First-principles data

When anatase TiO2:F (I41/amd) with F_O on 3.12% of O sites, 1.8×10²¹ cm⁻³ (neutral dopants arranged periodically, fixed undoped r2SCAN cell, without spin-orbit interaction) is calculated with LAK on r2SCAN geometries (remark: the same calculation in HSE06 missed its lab check), the conductivity effective mass along c (pristine host, rigid-band model, same electron density) is 13.5 m0 and the optical effective mass for E ⊥ c (pure host, rigid bands, equal electron count) is 0.782 m0. We ran r2SCAN on r2SCAN+rVV10 geometries on 2H-WSe2 (P63/mmc) with Zr on 4.17% of the W sites (6.7×10²⁰ cm⁻³) (bulk layered crystal, periodic array of neutral dopants, at the undoped r2SCAN+rVV10 lattice, no spin-orbit coupling) (remark: the same calculation in HSE06 missed its lab check) and found that its m*_opt along c (rigid-band model of the undoped host at the same hole density) is 1.29 m0 and its optical mass m*_opt normal to c (undoped host, rigid bands, same hole concentration) is 0.747 m0. When Ta-substituted 2H-MoS2 (P63/mmc, 3.12% of Mo replaced, N_Ta = 5.8×10²⁰ cm⁻³) (bulk layered compound, periodic impurities in the neutral charge state, lattice vectors from r2SCAN+rVV10 before doping, SOC off) is calculated with LAK on r2SCAN+rVV10 geometries (remark: the same calculation in HSE06 missed its lab check), the m*_opt along c (rigid-band model of the undoped host at the same hole density) is 1.05 m0 and the optical mass m*_opt normal to c (undoped host, rigid bands, same hole concentration) is 0.759 m0. We ran HSE06 on r2SCAN geometries on wurtzite CdS (P63mc) with Ga on 2.78% of the Cd sites (5.5×10²⁰ cm⁻³) (periodic array of neutral dopants, at the undoped r2SCAN+rVV10 lattice, no spin-orbit coupling) (remark: this method missed its lab check) and found that its conductivity effective mass along c (pristine host, rigid-band model, same electron density) is 0.338 m0 and its optical effective mass for E ⊥ c (pure host, rigid bands, equal electron count) is 0.370 m0. When the P-4m2 phase of GaAlAs2 with silicon substituted for 3.12% of its arsenic atoms (6.8×10²⁰ dopants per cm³) (ordered alloy, neutral dopants in a periodic supercell, undoped r2SCAN lattice parameters, without SOC) is calculated with HSE06 on r2SCAN geometries (remark: this method missed its lab check), the m*_opt along c (rigid-band model of the undoped host at the same hole density) is 0.467 m0 and the optical mass m*_opt normal to c (undoped host, rigid bands, same hole concentration) is 0.471 m0. We ran TASK on r2SCAN+rVV10 geometries on Sb-substituted 2H-MoSe2 (P63/mmc, 2.08% of Se replaced, N_Sb = 6.7×10²⁰ cm⁻³) (bulk layered compound, periodic impurities in the neutral charge state, lattice vectors from r2SCAN+rVV10 before doping, SOC off) (remark: the same calculation in HSE06 missed its lab check) and found that its m*_opt along c (rigid-band model of the undoped host at the same hole density) is 1.22 m0 and its optical mass m*_opt normal to c (undoped host, rigid bands, same hole concentration) is 0.854 m0. When InAlP2(P-4m2):Te_P 6.25%, 1.4×10²¹ cm⁻³ (ordered alloy, neutral dopants in a periodic supercell, undoped r2SCAN lattice parameters, without SOC) is calculated with TASK on r2SCAN geometries (remark: the same calculation in HSE06 missed its lab check), the conductivity effective mass along c (pristine host, rigid-band model, same electron density) is 0.381 m0 and the optical effective mass for E ⊥ c (pure host, rigid bands, equal electron count) is 0.504 m0.